Compound	Symmetry	System	Theory	Remark	Result
the gas-phase reaction SiH3(OtBu) → SiH2(OtBu) + H	-	-	ωB97M(2)//PBE0-D3(BJ)	-	bond dissociation enthalpy at 298 K 387.5 kJ/mol
a 4-atom Rh cluster on Mo(110)	-	lowest form found, unreacted with the surface	DFT (PBEsol)	the same calculation in r2SCAN+rVV10 missed its lab check	binding energy per atom against isolated adatoms (positive if bound) 0.17 eV; energy to detach one atom as an isolated adatom 0.31 eV; energy per atom relative to the bulk metal -0.28 eV; binding energy per atom against free atoms (positive if bound) 6.96 eV; energy to split into adsorbed clusters of 2 and 2 atoms 0.46 eV
interstitial K in amorphous Zn2SiO4	-	charge +1, mean over cells' lowest sites	r2SCAN meta-GGA	this method missed its lab check; a learned potential made the glass	distance from K to its nearest atom 2.51 Å
monoclinic (P21/c) ZrO2 with Y on 6.25% of the cation sites and compensating vacancies on 1.56% of the O sites	-	clamped to the polar phase's (001) plane at +2% biaxial strain, in its own lowest orientation, one quasi-random Zr30Y2O63 cell	r²SCAN+rVV10	-	volume per cation site 35.64 Å³; mean in-plane stress (positive if tensile) 0.1 GPa
gas-phase oxidative addition Ir(C2H4)(acac) + H2O → IrH(C2H4)(acac)(OH)	-	acac: acetylacetonate	transition-state theory with Eckart tunneling on ωB97M-V//ωB97X-D3(BJ)	this method missed its lab check on rates; overstated, as the saddle lies below the reactants; may be far slower at low pressure	log10 of the rate constant in cm³ molecule⁻¹ s⁻¹ (100 °C, high-pressure limit) -9.4; log10 of the rate constant in cm³ molecule⁻¹ s⁻¹ (200 °C, high-pressure limit) -9.9; log10 of the rate constant in cm³ molecule⁻¹ s⁻¹ (300 °C, high-pressure limit) -10.4; log10 of the rate constant in cm³ molecule⁻¹ s⁻¹ (400 °C, high-pressure limit) -10.8
amorphous multicomponent oxide with In, Ga and Zn cations in a mole ratio of 1:1:4	-	O atom (of a hydroxyl; neighbours Zn at 2.02 Å (which has 4 O), Zn at 2.27 Å (5 O), In at 2.30 Å (6 O); H at 0.972 Å; 0.97 Å from the defect) at interstitial H (charge -1; as a hydroxyl; nearest metals Zn at 2.5 Å, In at 2.5 Å, Zn at 2.6 Å, Zn at 2.6 Å and In at 2.7 Å)	r²SCAN ΔSCF	a learned potential made the glass; it may ionize in a larger cell; metals trap two of the electrons, and in HSE06 such forms are almost never as stable as charge +1; includes a lasting rearrangement of the glass; without the cell's charged background, about 0.2 eV higher per unit of positive charge	core-level O 1s binding-energy shift (relative to its element's mean in the defect-free film) 0.93 eV
amorphous Al2O3 surface with an OH density of 7.2 nm⁻²	-	reaction O-H* + MoCl5 → O-MoCl4* + HCl at a full inhibitor layer of ethanethiol (bound by EtSH + OH* → C2H5S* + H2O; 4.5 per nm²), less one molecule per cell,, 1.11 nm² cell	r²SCAN+rVV10	one patch of a glass that a learned potential made; the slab has a lower form	Bader charge of the reacting O atom at the transition state -1.28 e; Bader charge of the reacting H atom at the transition state 0.49 e; Bader charge of the reacting Mo atom at the transition state 2.18 e; Bader charge of the reacting Cl atom at the transition state -0.50 e
a-Si3N4 with an areal density of 4.3 per nm² for NH2 and 4.3 per nm² for NH	-	reaction Mo(CO)6 → Mo(CO)5* + CO at a full inhibitor layer of 1,2,4-triazole (bound by triazole + NH2* → C2H2N3* + NH3; 3.4 per nm²), less one molecule per cell,, 1.16 nm² cell, gas at 10 Pa	transition-state theory on ωB97M-V//r²SCAN+rVV10	not checked against measurements; its edge-sharing tetrahedra may be unusually reactive; one patch of a glass that a learned potential made; the slab has a lower form; with estimated vibrations	log10 of the net rate per site in s⁻¹, ignoring competing reactions (150 °C) -10.5; log10 of the net rate per site in s⁻¹, ignoring competing reactions (250 °C) -8.5; log10 of the net rate per site in s⁻¹, ignoring competing reactions (350 °C) -7.2
vapor-phase conversion of ScBr3 and AlH(CH3)2 into ScHBr2 and Al(CH3)2Br by exchange of ligands	-	-	collision-limit rate theory on r²SCAN-D4//ωB97X-D3(BJ)	not checked against measurements; no saddle was found, and the real rate may be far lower; the pair may be trapped as a complex	log10 of an upper bound on the rate constant in cm³ molecule⁻¹ s⁻¹ (100 °C, high-pressure limit) -16.6; log10 of an upper bound on the rate constant in cm³ molecule⁻¹ s⁻¹ (200 °C, high-pressure limit) -14.8; log10 of an upper bound on the rate constant in cm³ molecule⁻¹ s⁻¹ (300 °C, high-pressure limit) -13.7; log10 of an upper bound on the rate constant in cm³ molecule⁻¹ s⁻¹ (400 °C, high-pressure limit) -12.8
pristine RuAl(110)	-	C atom (in C8H10O2Ru; bonded to 3 C and Ru; one of 2 alike) of reacted tricarbonyl(2,3-dimethylbutadiene)ruthenium (split into C8H10O2Ru (on Al and Ru) and CO (on Ru)), coverage 1.00 per nm²	r²SCAN ΔSCF on r²SCAN+rVV10 geometries	not checked against measurements; other products may be lower	initial-state part of the C 1s shift (relative to C bonded to 3 C and Ru in gaseous Ru(dmbd)(CO)3, after adding the adsorbate-free surface's work function) 0.18 eV
the gas-phase insertion TiF4 + SiF2 → Ti(SiF3)F3	-	-	PW6B95-D3(BJ) on a saddle from the learned potential OrbMol-v2	not checked against measurements; DFT didn't confirm this saddle	transition-state electronic energy relative to the separated reactants (singlet path) 3.8 kJ/mol
α-cristobalite SiO2(101) slab with single (Q3) silanols at a coverage of 4.9 nm⁻²	-	C atom (in a molecule with no bond to the surface; bonded to 2 H and 2 C; C-C 1.53 Å) of intact adsorbed BuPO3H2, coverage 0.61 per nm²	HSE06 ΔSCF on r²SCAN+rVV10 geometries	its lab check passed, but had no case like this	core-level C 1s binding energy (from the vacuum level of the adsorbate-free surface, calibrated to one measured line) 290.72 eV
AlN	-	C substituting for N (C(N)), charge 0, spin 1/2, about Cs symmetry, nucleus: N with 4 Al at 1.89 to 1.92 Å, 3.01 Å from the atom with the most spin, mean of 2 alike	HSE06 hybrid DFT	-	net p spin on the atom (in its PAW sphere) 0.035 electrons
non-crystalline In-Zn oxide of metal composition In:Zn = 1:3	-	Zn atom (bonded to 4 O; 3.44 Å from the defect) at interstitial H (charge +1; as a hydroxyl; nearest metals Zn at 2.5 Å, Zn at 2.5 Å, Zn at 2.5 Å, Zn at 2.6 Å and Zn at 2.7 Å)	LAK on r²SCAN geometries	such values missed their lab check; a learned potential made the glass	quadrupole coupling C_Q of ⁶⁷Zn 24.4 MHz
one Ru atom on free-standing pristine monolayer h-BN	-	at the transition state for passing through	r²SCAN+rVV10	the top is a crossing of two electronic states	distance from the sheet's mid-plane 0.24 Å; Bader charge of Ru 0.32 e; Hirshfeld moment of Ru 1.42 μB; net spin moment 2 μB; shortest Ru-B distance 1.91 Å; shortest Ru-N distance 1.94 Å
extra Ru atom in methyl-doped organosilicate glass (SiCOH) at one CH3 to three Si	-	charge -1, mean over cells' lowest sites	r2SCAN meta-GGA	the glass is a bond-switching model	Bader charge of Ru -0.16 e; net spin moment 1 μB
ordered In0.75Al0.25As	P-43m	La substituting for Al (La(Al)), an ordered alloy, in the growth that favours it most, with chemical potentials relative to the elements of -3.56 eV for La and -1.12 eV for Al	r²SCAN+rVV10 with HSE06 band edges	not converged with the cell's size; not checked against measurements	formation energy with Fermi level at valence band top (charge +2) 2.74 eV; formation energy with Fermi level at valence band top (charge +1) 2.17 eV; formation energy with Fermi level at valence band top (charge 0) 1.98 eV; formation energy with Fermi level in mid gap 1.98 eV
amorphous In-Ga-Zn oxide (In:Ga:Zn = 1:3:2)	-	Zn atom (bonded to 4 O; 3.05 Å from the defect) at an O vacancy (charge +2; the missing O was bonded to 3 Ga; nearest metals Ga at 1.9 Å, Ga at 1.9 Å, Ga at 2.4 Å, Zn at 2.7 Å and Zn at 3.1 Å)	LAK on r²SCAN geometries	such values missed their lab check; a learned potential made the glass; the sign means little, as η is near 1	quadrupole coupling C_Q of ⁶⁷Zn 28.7 MHz
Co	P63/mmc	cleavage fracture on a (0001) plane decorated with Ti_Co substitutional defects, 4.78 Ti per nm² or 1 per 4 primitive cells of the plane, neutral cell, cut between atomic planes 1.98 Å apart, with Ti in the crystal before cleaving	DFT (PBEsol)	-	Bader charge of Ti 1.22 e; shortest Ti-Co distance 2.457 Å; magnetic moment of Ti 0.48 μB; expansion normal to the sheet 0.10 Å
epitaxial W strained to the in-plane lattice of Mo(110)	-	-	DFT (PBEsol)	the same calculation in r2SCAN+rVV10 missed its lab check on wetting	energy per atom to add monolayer 1 from the unstrained bulk metal (negative if it wets) 0.15 eV; energy per atom to add monolayer 2 from the unstrained bulk metal 0.03 eV; energy per atom to add monolayer 3 from the unstrained bulk metal 0.02 eV; change in surface energy from the first monolayer, against the bulk metal 0.34 J/m²; binding energy per atom of the first monolayer against free atoms (positive if bound) 9.00 eV; energy per atom to bury the first monolayer under the substrate's top layer -0.14 eV
gaseous Se(OH)(OMe)	-	name: hydroxo(methoxo)selenium	binary-encounter-Bethe (BEB) theory on Hartree-Fock orbitals with an ωB97M-V threshold	not checked against measurements	total electron-impact ionization cross section at 70 eV 9.57 Å²; total electron-impact ionization cross section at 100 eV 9.48 Å²; total electron-impact ionization cross section at 200 eV 7.72 Å²; total electron-impact ionization cross section at 500 eV 4.63 Å²; total electron-impact ionization cross section at 1000 eV 2.83 Å²
GaN(0001) with three NH2 and one NH3 per four surface Ga atoms (one adsorbate on each)	-	band of the torsion of NH2 bonded to Ga (mixed with the Ga-N stretch of NH2 bonded to Ga; the 2nd highest in wavenumber of 4 such; 2 modes per cell), 1.0 nm² cell	DFT (PBEsol)	the slab has an unscreened polarization field	harmonic wavenumber (intensity-weighted mean) 515 cm-1
ordered Sc0.125Al0.875N	Cm	Fe substituting for Al (Fe(Al)), an ordered alloy, on the 2a site with 4 N neighbours at a mean 1.91 Å	DD-RSH-CAM	-	distance from the Fe atom to its nearest neighbour, N (charge -1) 2.05 Å; displacement of the Fe atom from the lattice site (charge -1) 0.04 Å
gaseous Si(O)HMe⁻	-	doublet, anion of: hydrido(methyl)oxosilicon	ωB97X-D3(BJ)	-	Hirshfeld charge on the Si atom 0.01 e; Hirshfeld charge on the O atom -0.62 e; Hirshfeld charge on the lone H on the central Si -0.15 e; Hirshfeld charge on the methyl ligand -0.24 e; Hirshfeld spin population on the Si atom 0.66; Hirshfeld spin population on the O atom 0.17
first transition state in the aqueous cleavage of the Si-H bond of Si(SiH3)(NH2)(OH)-H (a cluster model of silicon with nitrogen) by water	-	3 further explicit waters, in pure water, associative path; at this point: Si-O forms and 2 H transfers	B3LYP-D4/C-PCM	-	Si-H distance (bond to the leaving group) 1.480 Å; magnitude of the imaginary frequency 485 cm-1; Si-O distance (forming bond) 2.177 Å; angle between the forming bond and the bond to the leaving group 85 degrees
Ru(0001) with 1 ML of H in fcc sites	-	C atom (in C6H16N, which has no bond to the surface; bonded to 3 H and C; one of 3 alike) of reacted NEt3 (turned into C6H16N (with H from the slab, with no bond to the surface)), coverage 0.99 per nm²	RPBE ΔSCF on r²SCAN+rVV10 geometries	its lab check passed, but had no case like this; other products may be lower; the hole is probably overscreened in this small cell; a charge-transfer final state, so the main line may lie higher	core-level C 1s binding energy (from the Fermi level, calibrated to one measured line) 286.21 eV
gaseous SnF(OH)	-	name: fluoro(hydroxo)tin	ωB97M-V//ωB97X-D3(BJ)	-	change in the cation's energy on relaxing from the neutral's geometry -0.40 eV; change in the anion's energy on relaxing from the neutral's geometry -0.16 eV
m-ZrO2	-	Ga substituting for Zr (Ga(Zr)), charge -1	DFT (PBEsol)	-	distance from Ga to O (the 7th nearest O) 2.69 Å; stretching force constant between Ga and O (the 7th nearest O) -1.6 eV/Å²
pristine TiN(100)	-	(1-ethyl-1,4-cyclohexadiene)(ethylbenzene)ruthenium adsorbed on a full inhibitor layer of butylphosphonic acid (bound by BuPO3H2 → PC4H10O3* + ½ H2; 5.6 per nm²), less one molecule per cell,, 1.78 nm² cell	transition-state theory on optB88-vdW//r²SCAN+rVV10	not checked against measurements; its electronic state is in doubt; with estimated vibrations	log10 of the rate constant of molecular desorption in s⁻¹ (150 °C) 11.1; log10 of the rate constant of molecular desorption in s⁻¹ (250 °C) 12.7
a-InGaZnO4 obtained at a quenching rate of 270 K ps⁻¹	-	O atom (bonded to 2 Ga and 1 Zn; 2.78 Å from the defect) at an O vacancy holding one H (charge +1; as H on metal; the missing O was bonded to 1 Ga and 3 Zn; nearest metals Ga at 1.8 Å, Zn at 2.1 Å, Zn at 2.3 Å, Zn at 2.8 Å and Zn at 2.9 Å)	r2SCAN meta-GGA	not checked against measurements; a learned potential made the glass; without the cell's charged background, about 0.2 eV higher per unit of positive charge; with the core hole its sign may differ	initial-state O 1s binding-energy shift (relative to its element's mean in the defect-free film) 0.12 eV; initial-state O 1s binding-energy shift (relative to the same atom without the defect) 0.05 eV
beta-Ga2O3	-	Cu substituting for Ga (Cu(Ga)), on the Ga site with 6 O neighbours at a mean 2.00 Å, net spin 2 μB at charge 0 and 1 μB at charge -1	HISS	-	mass-weighted displacement ΔQ between the charge states (0/-1) 1.85 amu^½ Å; largest displacement of an atom between the charge states (0/-1) 0.18 Å
gas-phase dissociative ionization e⁻ + SnMe3(NCO) → SnMe3 + NCO⁺ + 2 e⁻	-	-	r²SCAN-D4//ωB97X-D3(BJ)	not checked against measurements	thermochemical threshold energy at 0 K 15.76 eV